Crystal & Space group & Functional & Result & observed \\
\hline
cubic SrCa$_3$O$_4$ & Pm$\bar{3}$m, #221 & r²SCAN & ρ 3.83 g cm⁻³; energy above the convex hull of competing phases 45 meV atom⁻¹; E$_{coh}$ per atom 5.54 eV atom⁻¹ & - \\
Nb10Ge7 & P-31m & r²SCAN & ρ 8.39 g cm⁻³; energy above the convex hull of competing phases 8 meV atom⁻¹; E$_{coh}$ per atom 5.90 eV atom⁻¹; total DOS at the Fermi energy 0.57 per eV per atom & - \\
ZrBrCl & P-3m1 & r²SCAN+D4 & ρ 4.84 g cm⁻³; energy above the convex hull of competing phases 10 meV atom⁻¹ & - \\
cubic SrPrAl$_4$ & F$\bar{4}$3m, #216 & BEEF-vdW & ρ 4.14 g cm⁻³; total DOS at the Fermi energy 0.50 per eV per atom & - \\
trigonal Na$_3$ScV$_2$O$_8$ & P$\bar{3}$, #147 & r²SCAN & ρ 3.09 g cm⁻³; energy above the convex hull of competing phases 26 meV atom⁻¹; E$_{coh}$ per atom 5.52 eV atom⁻¹ & - \\
rock-salt LaS & Fm-3m & GGA-PBE & ρ 5.58 g cm⁻³; energy above the convex hull of competing phases -270 meV atom⁻¹; E$_{coh}$ per atom 5.82 eV atom⁻¹; total DOS at the Fermi energy 0.63 per eV per atom & density 5.75 g/cm³ (cubic), cohesive energy 281.16 kcal/mol \\
TiRhAs & Pnma & r²SCAN & ρ 8.36 g cm⁻³; energy above the convex hull of competing phases 52 meV atom⁻¹; E$_{coh}$ per atom 5.28 eV atom⁻¹; total DOS at the Fermi energy 0.13 per eV per atom & - \\
half-Heusler TiRuSb & F-43m & r²SCAN & ρ 7.82 g cm⁻³; energy above the convex hull of competing phases 92 meV atom⁻¹; E$_{coh}$ per atom 5.04 eV atom⁻¹; total DOS at the Fermi energy 0.99 per eV per atom & - \\
monoclinic LaPt$_2$Ge$_2$ & P2$_1$/c, #14 & r²SCAN & ρ 11.48 g cm⁻³; energy above the convex hull of competing phases -69 meV atom⁻¹; E$_{coh}$ per atom 5.66 eV atom⁻¹; total DOS at the Fermi energy 0.38 per eV per atom & - \\
LiIrSe2 & Pnma & r²SCAN & ρ 8.48 g cm⁻³; E$_{coh}$ per atom 4.15 eV atom⁻¹ & - \\
Rb2LiVO4 & Cmc21 & r²SCAN & ρ 3.61 g cm⁻³; energy above the convex hull of competing phases -21 meV atom⁻¹; E$_{coh}$ per atom 4.83 eV atom⁻¹ & - \\
orthorhombic Nd$_4$Ni$_2$PbSb$_3$ & Cmm2, #35 & r²SCAN & ρ 7.78 g cm⁻³; energy above the convex hull of competing phases 42 meV atom⁻¹; total DOS at the Fermi energy 0.36 per eV per atom & - \\
orthorhombic ZrAsP & Pnma, #62 & DFT-LDA & ρ 6.43 g cm⁻³; total DOS at the Fermi energy 0.15 per eV per atom & - \\
trigonal Al$_2$WO$_6$ & P$\bar{3}$1m, #162 & r²SCAN+rVV10 & ρ 6.66 g cm⁻³; energy above the convex hull of competing phases 18 meV atom⁻¹; E$_{coh}$ per atom 6.55 eV atom⁻¹ & - \\
tetragonal Mg$_4$Cu$_3$Sn$_4$ & P$\bar{4}$m2, #115 & r²SCAN & ρ 5.47 g cm⁻³; E$_{coh}$ per atom 3.00 eV atom⁻¹; total DOS at the Fermi energy 0.357 per eV per atom & - \\
cubic CaY$_2$Te$_4$ & Fd$\bar{3}$m, #227 & r²SCAN & ρ 4.50 g cm⁻³; energy above the convex hull of competing phases 75 meV atom⁻¹; E$_{coh}$ per atom 4.46 eV atom⁻¹ & - \\
cubic CeIr$_3$ & Pm$\bar{3}$m, #221 & GGA-PBE & ρ 17.52 g cm⁻³; energy above the convex hull of competing phases 79 meV atom⁻¹; E$_{coh}$ per atom 7.12 eV atom⁻¹; total DOS at the Fermi energy 0.70 per eV per atom & - \\
trigonal LiBaPt$_2$Al$_2$ & P$\bar{3}$m1, #164 & r²SCAN+rVV10 & ρ 7.93 g cm⁻³; energy above the convex hull of competing phases 9 meV atom⁻¹; E$_{coh}$ per atom 4.81 eV atom⁻¹; total DOS at the Fermi energy 0.36 per eV per atom & - \\
tetragonal NdIrGe$_3$ & I4mm, #107 & r²SCAN & ρ 9.40 g cm⁻³; energy above the convex hull of competing phases -13 meV atom⁻¹; total DOS at the Fermi energy 0.26 per eV per atom & - \\
orthorhombic Sr$_3$CrN$_4$ & Pbca, #61 & r²SCAN & ρ 4.51 g cm⁻³; energy above the convex hull of competing phases -39 meV atom⁻¹; E$_{coh}$ per atom 4.59 eV atom⁻¹ & - \\
triclinic Cs$_4$LiSiO$_4$ & P$\bar{1}$, #2 & GGA-PBE & ρ 2.56 g cm⁻³; energy above the convex hull of competing phases -17 meV atom⁻¹; E$_{coh}$ per atom 4.01 eV atom⁻¹; total DOS at the Fermi energy 0.20 per eV per atom & - \\
orthorhombic LiInF$_4$ & Pbcn, #60 & r²SCAN+rVV10 & ρ 4.82 g cm⁻³; energy above the convex hull of competing phases -23 meV atom⁻¹; E$_{coh}$ per atom 4.29 eV atom⁻¹ & - \\
NaF & Pm-3m & r²SCAN & ρ 3.20 g cm⁻³; energy above the convex hull of competing phases 143 meV atom⁻¹; E$_{coh}$ per atom 3.79 eV atom⁻¹ & NaF (Fm-3m): cohesive energy 761 kJ/mol, or 3.94 eV per atom (heats of formation); NaF (villiaumite, Fm-3m): density 2.78 g/cm³ \\
trigonal Cu$_2$Zn$_8$S$_9$ & P3m1, #156 & r²SCAN & ρ 4.32 g cm⁻³; energy above the convex hull of competing phases 24 meV atom⁻¹; E$_{coh}$ per atom 3.27 eV atom⁻¹ & - \\
cubic Y$_2$Pd$_2$O$_7$ & Fd$\bar{3}$m, #227 & r²SCAN & ρ 6.40 g cm⁻³; energy above the convex hull of competing phases -114 meV atom⁻¹; E$_{coh}$ per atom 5.45 eV atom⁻¹ & - \\
B2 YIr & Pm-3m & GGA-PBE & ρ 11.56 g cm⁻³; energy above the convex hull of competing phases 2 meV atom⁻¹; E$_{coh}$ per atom 6.55 eV atom⁻¹; total DOS at the Fermi energy 0.46 per eV per atom & - \\
monoclinic RaPdTl & C2/m, #12 & r²SCAN & ρ 9.68 g cm⁻³; energy above the convex hull of competing phases -7 meV atom⁻¹; E$_{coh}$ per atom 3.02 eV atom⁻¹; total DOS at the Fermi energy 0.60 per eV per atom & - \\
double perovskite WCoBa$_2$O$_6$ & - & r²SCAN+U & ρ 7.59 g cm⁻³; energy above the convex hull of competing phases -44 meV atom⁻¹ & - \\
MoSi2-type Ti$_2$Pd & I4/mmm, #139 & r²SCAN & ρ 7.03 g cm⁻³; energy above the convex hull of competing phases -42 meV atom⁻¹; E$_{coh}$ per atom 4.94 eV atom⁻¹; total DOS at the Fermi energy 0.58 per eV per atom & - \\
orthorhombic BaBe$_3$O$_4$H$_2$ & Ama2, #40 & r²SCAN & ρ 4.32 g cm⁻³; E$_{coh}$ per atom 5.25 eV atom⁻¹ & - \\
tetragonal CaW$_2$Al$_4$ & I4/mmm, #139 & r²SCAN & ρ 7.08 g cm⁻³; energy above the convex hull of competing phases 46 meV atom⁻¹; E$_{coh}$ per atom 4.82 eV atom⁻¹; total DOS at the Fermi energy 0.51 per eV per atom & - \\
tetragonal ScOI & P4/nmm, #129 & r²SCAN+D4 & ρ 4.94 g cm⁻³ & - \\